Formula	Symmetry	Case	Functional	Calculated bandgap [eV]
Ca2In2O5	Ima2	+1% biaxial strain in the (001) plane, other dimensions held	HSE06@PBE	2.18
MgSnPbBr6	P312	pressurized to 6 GPa	HSE06@PBE	2.26
ordered Ge0.5Si0.5O2	Cmmm	under uniaxial strain of +0.8% in the [100] direction	GW (G₀W₀@PBE)	5.49
ordered Sb2Te0.5Se0.5	P-3m1	[0001] axis strained by +2.25%, remaining dimensions unchanged	GGA-PBEsol	0.00